DFT results

1. amorphous Hf2Si2O5N2, reaction Si-O + HBr → Si-Br + H-O of one molecule with one Si-O bond, at one 1.6 Å bond picked for a low transition state and for a low product, with the attacked Si bonded to 3 O and 1 N, and the leaving O to 1 Si and 1 Hf at an angle of 137° to the bond, with the molecule beside it, before it reacts: r²SCAN+rVV10 (remark: a learned potential made the glass; other bonds change too) distance from the attacked Si to the leaving O 1.60 Å, distance from the attacked Si to the molecule's Br 3.16 Å, distance from the molecule's Br to the transferred H 1.44 Å, distance from the leaving O to the transferred H 2.84 Å
2. amorphous silicon oxycarbide with 9% C and no H (modelled as Si42C10O64), reaction Si-O + CH3OH → Si-OCH3 + H-O of one molecule with one Si-O bond, at one 1.66 Å bond picked as typical, with the attacked Si bonded to 3 O and 1 C, and the leaving O to 2 Si at an angle of 129° to the bond, with the molecule beside it, before it reacts: r²SCAN+rVV10 (remark: the glass is a bond-switching model) distance from the attacked Si to the leaving O 1.65 Å, distance from the attacked Si to the molecule's O 4.28 Å, distance from the molecule's O to the transferred H 0.97 Å, distance from the leaving O to the transferred H 3.49 Å
3. Si<sub>32</sub>C<sub>16</sub>O<sub>48</sub>H<sub>32</sub> model of organosilicate glass (SiCOH) in which one bridge in four is CH<sub>2</sub>, reaction Si-O + H2S → Si-SH + H-O of one molecule with one Si-O bond, pre-reaction complex at a representative 1.62 Å Si–O bond, attacked Si coordinated by 4 O, leaving O by 2 Si at 136° to that bond: r²SCAN+rVV10 (remark: the glass is a bond-switching model) distance from the attacked Si to the leaving O 1.62 Å, distance from the attacked Si to the molecule's S 3.69 Å, distance from the molecule's S to the transferred H 1.34 Å, distance from the leaving O to the transferred H 2.72 Å
4. densified form of amorphous SiO<sub>2</sub>, reaction Si-O + H2 → Si-H + H-O of one molecule with one Si-O bond, unreacted molecule beside one Si–O bond (1.65 Å, chosen for a low saddle-point energy), Si under attack 4-fold coordinated by O, leaving O 2-fold by Si at 124° to the bond: r²SCAN+rVV10 (remark: the glass is a bond-switching model) distance from the attacked Si to the leaving O 1.66 Å, distance from the attacked Si to the molecule's attacking H 2.81 Å, distance from the molecule's attacking H to the transferred H 0.74 Å, distance from the leaving O to the transferred H 2.28 Å
5. a-SiO<sub>2</sub> (1 OH per 6 Si, Si<sub>36</sub>O<sub>75</sub>H<sub>6</sub> supercell), reaction Si-O + CH3OH → Si-OCH3 + H-O of one molecule with one Si-O bond, pre-reaction complex at a representative 1.61 Å Si–O bond, attacked Si coordinated by 4 O, leaving O by 2 Si at 156° to that bond: r²SCAN+rVV10 (remark: the glass is a bond-switching model) distance from the attacked Si to the leaving O 1.61 Å, distance from the attacked Si to the molecule's O 4.58 Å, distance from the molecule's O to the transferred H 0.97 Å, distance from the leaving O to the transferred H 5.19 Å
6. Si<sub>44</sub>O<sub>66</sub> model of amorphous SiOₓ with x = 1.5, reaction Si-O + NH3 → Si-NH2 + H-O of one molecule with one Si-O bond, pre-reaction complex at a representative 1.63 Å Si–O bond, attacked Si coordinated by 4 O, leaving O by 2 Si at 156° to that bond: r²SCAN+rVV10 (remark: the glass is a bond-switching model) distance from the attacked Si to the leaving O 1.63 Å, distance from the attacked Si to the molecule's N 3.28 Å, distance from the molecule's N to the transferred H 1.02 Å, distance from the leaving O to the transferred H 2.55 Å